{"formula": "HF adsorbed on Ru/Si-terminated CsCl-type RuSi(110) precovered with 14.4 F per nm²", "case": "0.97 nm² surface supercell", "xc": "rev-vdW-DF2", "remark": "the surface itself rearranges; the layer rearranges into a lower form than its reference; an adsorbed state may be short-lived; the layer has a lower arrangement that the search missed; the search may have missed a lower arrangement of the layer; may include a further rebuilding of the surface; the layer is metastable", "shortest adsorbate-to-substrate F–Ru bond distance [Å]": 2.32, "length of the F–H bond in the adsorbed state [Å]": 0.97}